Simulation summary

We ran ωB97X-D3(BJ) on the vapor-phase conversion of RuH2(PF3)3 and N2O to RuH2(O)(PF3)3 and N2 via oxygen transfer (remark: a species has a lower, rearranged form; a species is a high-lying triplet, not what would really form) and found that its length of the new ruthenium–oxygen bond in the first reaction product is 1.85 angstrom, its MBO(Ru–O) for the new bond in the first product is 1.34 and its q_Hirshfeld(Ru) in product 1 is 0.11 e.
We ran ωB97X-D3(BJ) on the gas-phase reaction Ru(dmpd)2 + C6H5OH → Ru(OC6H5)(dmpd) + Hdmpd (second reactant: a molecular model of a phenolic hydroxyl; surface modeled: an oxidised carbon mask, or a resist; Hdmpd: 2,4-dimethyl-1,3-pentadiene, dmpd: 2,4-dimethylpentadienyl) and found that its length of the new ruthenium–oxygen bond in the first reaction product is 1.89 angstrom, its MBO(Ru–O) for the new bond in the first product is 0.65, its q_Hirshfeld(Ru) in product 1 is 0.44 e, its new H–C bond length in the second product is 1.10 angstrom and its Mayer bond order between the newly bonded H and C atoms in the second product is 0.96.